When the reaction Ru(EtCp)(dmpd) → C14H19Ru* + H* (by C-H scission; Ru(EtCp)(dmpd) = (2,4-dimethylpentadienyl)(ethylcyclopentadienyl)ruthenium) at a full inhibitor layer of 3-hexyne (bound by hexyne → C6H9* + ½ H2; 3.2 per nm²), less one molecule per cell, on clean Ru(0001) (10 Pa gas pressure, 1.57 nm² cell) is calculated with transition-state theory on optB88-vdW//r2SCAN+rVV10 (remark: not checked against measurements; an unconfirmed saddle; with estimated vibrations), the Arrhenius activation energy of the reaction from the adsorbed state (250 °C) is 1.37 eV, the log10 of the rate constant of the reaction from the adsorbed state in s⁻¹ (250 °C) is 0.8, the log10 of the reverse rate constant in s⁻¹ (250 °C) is 8.7 and the log10 of the reaction probability per collision (250 °C) is -11.5.